ScNi4Si2 (P4_2/mnm, no. 136) by r²SCAN -> average net Bader charge per Sc atom 1.64 e, average net Bader charge per Ni atom -0.43 e, average net Bader charge per Si atom 0.04 e
Nb6PdPt (Pm-3) by r²SCAN -> E_f -0.31 eV atom⁻¹
La2CoIr4P3 (P-4m2, no. 115) by r²SCAN -> on-site magnetic moment m_Co 2.06 μB
KCu3Cl6 (C2/m, no. 12) by r²SCAN -> magnetic moment 0.00 μB per atom
Ti2WPd (P4/mmm, no. 123) by r²SCAN -> C11 270 GPa, C12 166 GPa, C13 124 GPa, C33 278 GPa, C44 60.6 GPa, C66 65.0 GPa
AgBi2S4 (Fd-3m, no. 227) by r2SCAN+rVV10 -> average Bader volume of Ag 22.1 Å^3, average Bader volume of Bi 21.3 Å^3, average Bader volume of S 28.4 Å^3
Au2F5 (C2/c, no. 15) by r²SCAN -> E_f -1.03 eV atom⁻¹
TlSmMo2O8 (Pbcn, no. 60) by r²SCAN -> electron effective mass along the c axis 1.9 m_0, m_e* along a 2.0 m_0, electron effective mass along [010] 2.7 m_0